Relaxed structures from a DFT study of a free-standing (010) film of 6 cation layers cut from antipolar orthorhombic (Pbca) HfO2; indexed on a 10.0 × 5.2 × 5.0 Å cell, at -3% biaxial strain, bare

They can include metastable forms, forms that only their symmetry keeps from distorting, and reference structures, such as a clean host or a free molecule. Many lattices were held, and may come from another functional. Learned potentials proposed many of the starting structures, and made any amorphous part.

A film (24 Hf and 48 O atoms), relaxed in r2SCAN+rVV10:
72
Lattice="4.8903 0 0 0 9.6771 0 0 0 29.6" pbc="T T F"
O 0.026 0.012 6.987
O 0.035 4.808 6.98
O 2.225 2.467 7.238
O 2.173 7.354 7.239
Hf 3.647 8.528 7.94
Hf 3.665 3.661 7.96
Hf 1.14 1.131 8.216
Hf 1.116 5.976 8.196
O 4.38 6.964 8.814
O 4.438 2.134 8.878
O 2.444 4.692 9.171
O 2.451 9.514 9.203
O 4.878 4.652 9.61
O 0.002 9.484 9.616
O 1.895 2.081 10.105
O 1.768 6.866 10.13
Hf 3.666 1.125 10.629
Hf 3.647 5.985 10.588
Hf 1.208 3.742 10.963
Hf 1.168 8.557 10.987
O 4.018 7.755 11.381
O 4.284 2.845 11.477
O 2.483 5.061 12.013
O 2.5 0.116 12.082
O 0.05 0.363 12.162
O 0.04 5.165 12.225
O 1.83 2.836 12.807
O 1.066 7.774 12.936
Hf 3.725 3.743 13.276
Hf 3.842 8.57 13.295
Hf 1.288 1.109 13.648
Hf 1.349 5.941 13.664
O 3.382 6.768 14.046
O 4.265 2.001 14.122
O 2.537 9.422 14.705
O 0.098 4.578 14.755
O 2.543 4.578 14.845
O 0.092 9.422 14.896
O 1.82 2.001 15.478
O 0.937 6.768 15.554
Hf 3.795 5.941 15.936
Hf 3.733 1.109 15.952
Hf 1.28 3.743 16.324
Hf 1.397 8.57 16.305
O 3.511 7.775 16.664
O 4.275 2.836 16.793
O 2.495 0.363 17.438
O 2.485 5.165 17.375
O 0.055 0.116 17.519
O 0.038 5.061 17.587
O 1.839 2.845 18.123
O 1.573 7.755 18.219
Hf 3.654 3.742 18.637
Hf 3.613 8.557 18.614
Hf 1.221 1.125 18.971
Hf 1.202 5.985 19.012
O 4.341 2.081 19.496
O 4.214 6.866 19.47
O 2.434 4.652 19.99
O 2.448 9.484 19.984
O 4.89 4.692 20.429
O 0.006 9.514 20.397
O 1.993 2.134 20.722
O 1.936 6.964 20.786
Hf 3.586 1.132 21.384
Hf 3.561 5.976 21.404
Hf 1.22 3.662 21.64
Hf 1.203 8.528 21.66
O 4.671 2.467 22.363
O 4.618 7.354 22.361
O 2.472 0.012 22.613
O 2.481 4.809 22.62

A film (24 Hf and 48 O atoms), relaxed in r2SCAN+rVV10:
72
Lattice="4.8903 0 0 0 9.6771 0 0 0 29.6" pbc="T T F"
O 0.005 0.021 6.992
O 0.013 4.818 6.986
O 2.203 2.477 7.242
O 2.15 7.364 7.245
Hf 3.626 8.537 7.945
Hf 3.643 3.671 7.966
Hf 1.118 1.141 8.22
Hf 1.094 5.985 8.201
O 4.358 6.973 8.819
O 4.415 2.144 8.882
O 2.423 4.7 9.178
O 2.429 9.525 9.207
O 4.858 4.661 9.616
O 4.87 9.493 9.619
O 1.873 2.092 10.11
O 1.747 6.875 10.133
Hf 3.645 1.136 10.633
Hf 3.624 5.992 10.593
Hf 1.188 3.754 10.971
Hf 1.146 8.565 10.987
O 3.997 7.762 11.383
O 4.262 2.858 11.48
O 2.46 5.075 12.024
O 2.48 0.122 12.081
O 0.029 0.372 12.162
O 0.017 5.178 12.234
O 1.812 2.844 12.813
O 1.043 7.783 12.936
Hf 3.704 3.757 13.279
Hf 3.825 8.574 13.297
Hf 1.273 1.112 13.646
Hf 1.323 5.956 13.681
O 4.253 2.014 14.113
O 3.343 6.785 14.078
O 2.535 9.442 14.7
O 0.078 4.587 14.759
O 2.519 4.584 14.859
O 0.078 9.42 14.888
O 1.788 1.993 15.491
O 0.869 6.794 15.557
Hf 3.727 1.138 15.937
Hf 3.765 5.928 15.954
Hf 1.256 3.743 16.334
Hf 1.391 8.592 16.31
O 4.227 2.884 16.765
O 3.384 7.733 16.751
O 0.106 0.254 17.43
O 2.436 5.183 17.397
O 2.562 0.302 17.47
O 0.005 5.048 17.603
O 1.846 2.818 18.105
O 1.118 7.817 18.212
Hf 3.637 3.722 18.648
Hf 3.83 8.576 18.587
Hf 1.307 1.087 18.972
Hf 1.145 5.99 19.025
O 4.392 2.069 19.477
O 4.064 6.806 19.478
O 2.401 4.625 19.986
O 2.548 9.399 19.967
O 4.87 4.691 20.435
O 0.096 9.515 20.372
O 2.045 2.103 20.697
O 1.852 6.912 20.812
Hf 3.624 1.096 21.369
Hf 3.534 5.976 21.398
Hf 1.235 3.636 21.603
Hf 1.227 8.519 21.676
O 4.711 2.424 22.344
O 4.556 7.412 22.33
O 2.484 0.027 22.614
O 2.468 4.778 22.611
